At the rev-vdW-DF2//r2SCAN+rVV10 level, AlCl3 on the bare InP(110) surface (undissociated, 0.68 molecules/nm²) (remark: the same calculation in r2SCAN+rVV10 missed its lab check) shows an adsorption energy relative to ½ Al2Cl6 of -1.50 eV. According to RPBE on rescaled rev-vdW-DF2 geometries, atomic hydrogen adsorbed on the Co–Si-terminated (100) surface of CoSi (H at 1.3 at./nm², strongest binding site) (remark: the same calculation in rev-vdW-DF2 missed its lab check on pure metals; the clean slab may be magnetic) has an adsorption energy of H relative to ½ H2(g) (negative = exothermic) of -0.10 eV. According to BEEF-vdW on rescaled rev-vdW-DF2 geometries, atomic O on the ferromagnetic Co(0001) surface (2.1 O atoms/nm², most stable site) (remark: the same calculation in rev-vdW-DF2 missed its lab check on pure metals) has a ΔE_ads for H2O(g) + * → O* + H2(g) (negative if exothermic) of -0.18 eV. At the rev-vdW-DF2//r2SCAN+rVV10 level, the reaction GaCl(g) → GaCl* (adsorption of a growth species) on adsorbate-free GaN(10-10) (lateral cell area of 1.32 nm²) (remark: not checked against measurements) shows an E_ads (negative for exothermic adsorption) of -1.80 eV. At the r2SCAN+rVV10 level, AlMe3 adsorbed on amorphous Ta2O5 with 4.7 OH per nm² (undissociated, 0.79 molecules/nm²) (remark: not checked against measurements; one small patch, and a learned potential made the glass; the surface is metastable, as it has a lower form) shows an E_ads (vs. ½ Al2Me6) of -1.23 eV. According to vdW-DF2, AlCl3 adsorbed on the Mo(110)(2×1)-O surface with O in threefold hollows at 1/2 ML (undissociated, 0.89 molecules/nm²) (remark: not checked against measurements; at best metastable, as a reacted form is lower in r2SCAN+rVV10) has an adsorption energy relative to ½ Al2Cl6 of -1.18 eV. According to ωB97M-V//r2SCAN+rVV10, the reaction GaCH3(g) → GaCH3* (adsorption of a growth species) on Al-adatom-stabilized clean AlN(0001)-(2×2) surface (lateral cell area of 1.00 nm²) (remark: not checked against measurements; includes a rearrangement of the surface) has an E_ads (negative for exothermic adsorption) of -2.63 eV. At the RPBE on rescaled rev-vdW-DF2 geometries level, C/NiSi2(111) (Si-terminated surface) (C at 2.0 at./nm², strongest binding site) (remark: the same calculation in rev-vdW-DF2 missed its lab check on pure metals) shows an adsorption energy E_ads of C referenced to CH4(g) − 2 H2(g) (negative when exothermic) of 3.64 eV.